Calculated properties

r2SCAN+rVV10 gives C12H12Dy2N2O16 in P-1 a main component V_zz of the EFG tensor at N of -7.93 ×10²¹ V/m², a N quadrupolar asymmetry parameter η_Q of 0.07, a size of the N NMR quadrupolar coupling C_Q of 3.92 MHz and a highest N NQR frequency of 3.01 MHz.

r²SCAN predicts that the Hf-In-Al compound Hf₆In₂Al in #189 has an electron occupation of the 3p subshell per aluminum atom of 2.4 and an occupied Al 3p band centre relative to E_F of -2.39 eV.

r²SCAN gives the Mg-Pd-Cu compound Mg₂Pd₄Cu₃ in #12 a real part of the dielectric function at 633 nm of -8.1 and a dielectric loss factor ε″ at 633 nm wavelength of 15.

r²SCAN predicts that the Zr-Nb-Zn compound Zr₆NbZn₅ in #71 has a modulus of rigidity of 35.7 GPa, a modulus of elasticity of 96.9 GPa, a Poisson's ratio of 0.36, a volumetric mass density of 7.13 g/cm^3, an inverse volume compressibility of 112 GPa and an A^U of 1.5.

r2SCAN+U gives KCuPO₄ (potassium copper phosphate) in #4 an electron occupation of the 2p subshell per oxygen atom of 5.1 and a band center ε_2p − E_VBM of occupied O states of -2.81 eV.

r²SCAN predicts that Y₂MgPd₃Ge₄ (yttrium magnesium palladium germanide) in #115 has a plasma energy ħω_p of 4.24 eV, an rms Fermi velocity ⟨v_F²⟩^(1/2) of 6.37 ×10⁵ m/s, a ρ·λ of 18.1 ×10⁻¹⁶ Ω m², an ω_p,min of 3.30 eV, a max. plasma freq. of 4.64 eV and a product of bulk resistivity and mean free path (ρ_0λ) along the optimal axis of 15.7 ×10⁻¹⁶ Ω m².

r2SCAN+U predicts that Mn₃Fe₂O₈ (manganese iron oxide) in #31 has an electron occupation of the 3d subshell per manganese atom of 4.9, a band center ε_3d − E_VBM of occupied Mn states of -4.82 eV, an electron occupation of the 3d subshell per iron atom of 5.7, a band center ε_3d − E_VBM of occupied Fe states of -6.43 eV, an electron occupation of the 2p subshell per oxygen atom of 5.1 and a band center ε_2p − E_VBM of occupied O states of -4.46 eV.

r²SCAN predicts that the Ca-La-Ni-Au compound CaLaNiAu in #38 has a real part of the dielectric function at 633 nm of -4.5 and a dielectric loss factor ε″ at 633 nm wavelength of 16.

HSE predicts that C38H30N2O2 in P-1 has a calculated electronic band gap of 2.91 eV.

r²SCAN gives Mo₃N₂ (molybdenum nitride) in #166 an imaginary part of the dielectric constant due to interband transitions at 0.5 eV of 50, an imaginary part of the dielectric constant due to interband transitions at 0.75 eV of 43, an imaginary part of the dielectric constant due to interband transitions at 1 eV of 39, an imaginary part of the dielectric constant due to interband transitions at 1.25 eV of 28, an imaginary part of the dielectric constant due to interband transitions at 1.5 eV of 19 and an imaginary part of the dielectric constant due to interband transitions at 2 eV of 17.

r²SCAN predicts that MnSnSb (manganese tin antimonide) in #69 has a manganese 3d density of states at the Fermi energy per eV per manganese atom of 0.56, a tin 5s density of states at the Fermi energy per eV per tin atom of 0.048, a tin 5p density of states at the Fermi energy per eV per tin atom of 0.37, an antimony 5s density of states at the Fermi energy per eV per antimony atom of 0.035 and an antimony 5p density of states at the Fermi energy per eV per antimony atom of 0.37.

r2SCAN with spin–orbit coupling gives ClGaGe in #63 an electronic band gap at the r2SCAN+SOC level of 0.65 eV.